Simulation summary

CCSD(T)//ωB97X-D3(BJ) predicts that the reaction GeCl₂(g) → GeCl(g) + Cl(g) (remark: not checked against measurements) has a dissociation energy at 0 K of 4.02 eV.
r2SCAN-D4/SMD//B3LYP-D4 gives Y–O bond cleavage in Y(OH)F(H₂O)-OY(OH)₂(H₂O) (a cluster model of Y₂O₃) by HF₂⁻ in aqueous solution (3 further explicit waters, etchant at 1 mol/L, a path on which the metal first binds the new group) (remark: this method missed its lab check; no saddle was found, so a constrained structure stands in for it; includes the metal's uptake of water; the metal may hold too few waters; forms with a further bridge, which can be much lower, were left out) a relative Gibbs energy of TS3 (Y-O scission, 25 °C, separated reactants = 0) of -97.2 kJ mol⁻¹.